Simulation summary

r²SCAN gives one excess Ga atom in hydrogenated a-SiCN at 39 at.% H (q = 0 e, averaged over the simulation cells) (remark: not checked against measurements; the glass is a bond-switching model; a lower path may be missing; charge or spin leaves the guest in some cells) a barrier to diffuse 10 Å from its lowest-energy site of 1.76 eV. CCSD(T)//ωB97X-D3(BJ) predicts that the gas-phase reaction SiCl3(CH2CH2CH3) + SiH3OH → SiCl2(OSiH3)(CH2CH2CH3) + HCl (second reactant: a molecular model of a lone silanol, in its smallest model; surface modeled: silica) (remark: not checked against measurements; part of the path wasn't followed, so the barrier may be higher) has an enthalpy of activation at 298 K (singlet pathway, from separated reactants) of 65.8 kJ mol⁻¹. rev-vdW-DF2 gives N(CH3)2 adsorbed on Si-terminated IrSi(011) (axes b < a < c) a net Bader charge of the adsorbate of -0.67 e, an adsorption-induced work function change at a coverage of one adsorbate per 1.57 nm² of -0.32 eV and an ω_max of the adsorbate (harmonic) of 3001 1/cm. r²SCAN + Landauer transport predicts that Ti at the Σ5 (210)[001] symmetric tilt grain boundary in fcc Ir (substituting for Ir, 3.03 solute atoms per nm²) (remark: this method missed its lab check on pure metals' clean boundaries; may not be converged) has a solute-induced increase in specific grain boundary resistance of 0.226 fΩ m², a specific resistance of 0.681 fΩ m², an average reflection probability R of 58.3 % and a Landauer conductance per unit area of 0.8549 ×10¹⁵ S/m². r²SCAN+rVV10 on rev-vdW-DF2 geometries predicts that an ordered monolayer of the carboxylic acid C12H24O2 (R-COOH → RCOO* + H*, R = undecyl, H* on a surface anion) on bare monoclinic HfO2(001) (2.53 molecules per nm², 2 per cell) (remark: this kind of calculation missed its lab check; such changes were mostly too negative; includes a rearrangement of the surface) has a work function change upon coating (vacuum level shift, no band bending) of -1.75 eV. DD-PBE0 on HSE06 geometries gives Tc replacing Ga in InGaZnO₄ (space group P2/m, monoclinic) (Ga and Zn ordered in rows, charge +2, spin 1, about Cs symmetry, nucleus: In with 6 O at 2.15 to 2.31 Å, 3.67 Å from the atom with the most spin) (remark: the isotropic part lacks core polarization) an isotropic hyperfine coupling constant a_iso for ¹¹⁵In of 11.6 MHz and an axial hyperfine parameter b for indium-115 (with A∥ = a + 2b) of 1.87 MHz. LDA gives non-polar orthorhombic (Pbcn) HfO2 with Ti on 6.25% of the cation sites (clamped to the polar phase's (001) plane at -3% biaxial strain, in its own lowest orientation, one quasi-random Hf30Ti2O64 cell) (remark: not checked against measurements) a min(a_pc, b_pc, c_pc) of 4.809 Å, a pseudocubic lattice parameter b_pc, with a_pc ≤ b_pc ≤ c_pc of 5.015 Å and a longest pseudocubic lattice parameter of 5.719 Å. ωB97M-V//ωB97X-D3(BJ) predicts that the gas-phase dissociation C2HF⁺ → CF⁺ + CH (parent molecule: fluoroacetylene) (remark: not checked against measurements) has an E_diss at 0 K of 5.57 eV. r²SCAN+rVV10 predicts that one S atom on free-standing graphene with a divacancy (remark: r2SCAN+rVV10 missed the one such barrier measured; the atom falls into the opening, which then holds it; a hop in from further out wasn't calculated) has a ΔE‡ for passage through the sheet (from the landing site) of 0.00 eV. HSE gives a Ge3≡Ge• dangling bond near the GeO2/Ge(001) interface (1.5 Å on the Ge side of interface 2, E_F − E_VBM(Ge) = 0, against free H2 molecules) (remark: one site in one model; not checked against measurements) a formation energy in charge state +1, referenced to the H-passivated site of 1.31 eV, a formation energy in charge state 0, referenced to the H-passivated site of 0.81 eV and a formation energy in charge state -1, referenced to the H-passivated site of 0.83 eV. GGA-PBEsol gives Li at the Be position (Li(Be)) in wurtzite BeO (in the q = -1 charge state) a separation between the lithium atom and each of its 3 nearest oxygen atoms of 1.79 Å, a k_stretch(Li–O) for the 3 nearest O atoms of 5.3 eV/Å², a d(Li–O) for the 4th nearest O atom of 1.82 Å and a Li–O stretching force constant for the 4th nearest O atom of 4.5 eV/Å². r²SCAN+rVV10//rev-vdW-DF2 gives Al(CH2CHCH2)Cl2* → Al(CH2CHCH2)Cl* + Cl* on Al/Rh-terminated RhAl(110) (remark: this method puts whole depositions too far uphill) a Δ_rE for separately adsorbed species of -0.08 eV. r²SCAN+rVV10 gives a freestanding (110)-oriented tetragonal ZrO2 (P42/nmc) thin film with a thickness of 6 cation layers (nitrogen incorporated at both surfaces, 1 × (2 N replacing 3 O) per side in each 26 Å² surface cell, axes of the 3.6 × 3.6 × 5.2 Å cell) (remark: not checked against measurements; it may have no barrier to the lower form; only metastable) a mean bond length of N bound to 4 cations (inside the film) of 2.06 Å and a mean Bader charge of N bound to 4 cations (inside the film) of -1.59 e. r²SCAN+rVV10 gives the reaction Al* + 3 F* + Zn(C2H5)2(g) → Al vacancy + AlF2(C2H5)(g) + ZnF(C2H5)(g) at a top Al atom (originally bonded to 4 F and 2 O) on amorphous AlOF (a-AlOF) (with surface reconstruction, 1.39 nm² surface cell) (remark: this method missed its lab check on which materials etch; one site of one small amorphous model) an overall ΔE per removed atom of 6.14 eV. HSE gives ZrO2 with the monoclinic P21/c structure and dual cation substitution by Ga (6.25%) and V (6.25%) (stress-free, Zr28Ga2V2O64 SQS supercell, one configuration) (remark: not checked against measurements) a theoretical bandgap energy (counting any defect levels) of 3.7 eV. ωB97M-V//ωB97X-D3(BJ) predicts that the gas-phase ion-pair formation e⁻ + RuH2Cl → RuHCl⁺ + H⁻ + e⁻ (remark: not checked against measurements; a species has a lower, rearranged form) has a reaction threshold energy from thermochemistry at 0 K of 10.28 eV. optB88-vdW//rev-vdW-DF2 gives CH3CH(CH3)NCH2 adsorbate on CoSi2(111), Si-terminated (remark: the same calculation in rev-vdW-DF2 missed its lab check on binding energies) an adsorption Gibbs free energy ΔG_ads(T, p) at T = 200 °C and p = 10 Pa, harmonic approximation of -0.05 eV, an adsorption Gibbs free energy ΔG_ads(T, p) at T = 300 °C and p = 10 Pa, harmonic approximation of 0.24 eV and an adsorption Gibbs free energy ΔG_ads(T, p) at T = 400 °C and p = 10 Pa, harmonic approximation of 0.53 eV. LAK predicts that Zr5InPb3 (space group #193) (relaxed using the r2SCAN functional) has a ballistic-limit conductance per cross-sectional area, current crossing the (0001) plane of 0.406 ×10¹⁵ S/m², a ballistic-limit conductance per cross-sectional area, current crossing the (10-10) plane of 0.221 ×10¹⁵ S/m², a ballistic-limit conductance per cross-sectional area, current crossing the (11-20) plane of 0.223 ×10¹⁵ S/m² and a ballistic-limit conductance per cross-sectional area, current crossing the (10-11) plane of 0.363 ×10¹⁵ S/m². LAK + Boltzmann transport predicts that flat, uncovered (010) face of YSi in the CrB structure, ending in a layer of Y atoms (as-cut spacing of 0.68 Å from the top layer to the (Si) layer below, primitive surface cell) (remark: the same calculation in r2SCAN missed its lab check on pure metals) has a 1 - p (0 for a specular surface) of 0.065, a one surface's contribution to (ρ − ρ_0)d in a thick film, averaged over all current directions of 3.55 μΩ cm nm, an excess resistivity × film thickness per surface, thick-film limit, for current flow along [001] of 1.51 μΩ cm nm, an excess resistivity × film thickness per surface, thick-film limit, for current flow along [100] of 5.61 μΩ cm nm, a fraction of drift momentum lost in electron scattering, 1 - p, before relaxation (0 if specular) of 0.066 and a resistivity increase due to surface scattering times film thickness, per surface, for thick films with specularity set to zero of 54.80 μΩ cm nm. transition-state theory on rev-vdW-DF2//r²SCAN+rVV10 gives the reaction C3H9Si* + H2O → C3H10OSi + H* at a full inhibitor layer of (dimethylamino)trimethylsilane (bound by SiMe3(NMe2) + H* → SiC3H9* + C2H7N; 2.7 per nm²) on amorphous MoO3 with 4.1 OH per nm² (a model of molybdenum's native oxide) (1.46 nm² cell, gas at 10 Pa) (remark: r2SCAN+rVV10 missed its lab check on layers' densities and losses; an approximate top, which may be no true saddle; one patch of a glass that a learned potential made; with estimated vibrations) a log10(k/s⁻¹) from the adsorbed state at 250 °C of 0.6. HSE06 on r²SCAN geometries gives an O atom (bonded to 2 In and 2 Zn; 3.62 Å from the defect) at interstitial H (charge -1; as a hydroxyl; nearest metals Zn at 2.4 Å, In at 2.5 Å, Zn at 2.6 Å, In at 2.6 Å and Zn at 2.8 Å) in amorphous In-Zn oxide (In:Zn = 1:3) (remark: such values missed their lab check; a learned potential made the glass; metals trap two of the electrons, and in HSE06 such forms are almost never as stable as charge +1; includes a lasting rearrangement of the glass) a C_Q (e²qQ/h) of ¹⁷O of 1.34 MHz. ωB97M-V/C-PCM//B3LYP-D4 predicts that the OH⁻-induced splitting of the Si–N bond of the water-solvated silicon nitride cluster Si(OH)3-NH2 (1 further explicit water, etchant at 1 mol/L, associative path) (remark: this method missed its lab check; the change with temperature is unreliable; with so few waters the separated reactants lie too high, so the etchant seems too reactive; ωB97M-V's Si-N barriers are far below those from measured etch rates) has a decadic logarithm of the Eyring–Polanyi rate per bond in s⁻¹ at 80 °C with etchant at 1 mol dm⁻³ of 6.9. r²SCAN + T-matrix and Boltzmann transport predicts that C on B's site in BN (space group F-43m) (charge +1, no free-carrier scattering, 1e20 defects/cm³, 300 K, relaxation-time approximation) (remark: this method missed its lab check on dopants that give free carriers; the defect's scattering is probably a little low) has a frequency below which phonons carry 50% of the heat of 10 THz and a phonon MFP at 50% thermal conductivity accumulation of 290 nm. r²SCAN predicts that Ti at the coincidence interface of Ru(0001) with Ti(0001) (one solute atom per 1.01 nm², matched at 16:13 surface cells, rotated by 13.9°, Ti strained by 2.2% and 2.2%) (remark: this method missed its lab check; an idealized interface, with no sites tried inside the Ti; the conductor would break within itself first) has a free-surface minus interface segregation energy per solute atom (Rice-Wang, negative = embrittling), with the solute on the Ru fracture surface of -0.38 eV and a change in the Griffith work of interfacial separation due to the solute (solute on the Ru fracture surface) of -0.06 J m⁻².